Calculated properties

| formula | symmetry | system | functional | lattice thermal conductivity along the a axis within a single 100 nm grain [W/m·K] | b-axis lattice thermal conductivity of a single 100 nm grain [W/m·K] | grain-interior phonon thermal conductivity parallel to c at 100 nm grain size [W/m·K] |
|---|---|---|---|---|---|---|
| LiPr2OsO6 | P21/c, No. 14 | absolute temperature 300 K | r2SCAN | 2.7 | 2.1 | 2.8 |
| xenotime YPO4 | I41/amd | at 600 K | r2SCAN | 5.5 | 5.5 | 7.9 |
| Cu8O7 | Cm, No. 8 | absolute temperature 600 K | r2SCAN | 3.0 | 4.5 | 2.8 |
| Mg2VN3 | Cmc21, No. 36 | absolute temperature 600 K | r2SCAN | 9.3 | 11 | 13 |
| HgZn2Se3 | Cc | at 300 K | r²SCAN+rVV10 | 0.98 | 0.81 | 1.1 |
| La3WO6(BO3) | P63 | at 300 K | r2SCAN | 1.0 | 1.0 | 1.3 |
| Cd4TeS3 | R3m | at 300 K | r²SCAN+rVV10 | 3.0 | 3.0 | 1.4 |
| MgScCrS4 | Imma, No. 74 | absolute temperature 300 K | r2SCAN | 6.3 | 6.2 | 5.4 |
| BaMg2(PO4)2 | R-3, No. 148 | absolute temperature 300 K | r2SCAN | 4.9 | 4.9 | 1.5 |
| Rb4ThO4 | C2/m, No. 12 | absolute temperature 300 K | r2SCAN | 1.1 | 3.4 | 1.1 |
| Ca2FeGaO5 | Pnma, No. 62 | absolute temperature 300 K | r²SCAN+U | 2.6 | 2.7 | 2.8 |
| TiSn(PO4)2 | P21/m, No. 11 | absolute temperature 600 K | r2SCAN | 1.5 | 2.0 | 1.2 |